DFT results

[DFT (r2SCAN)] YNiGe2 in Cmcm: G-modulus = 44 GPa, Young's modulus E = 117 GPa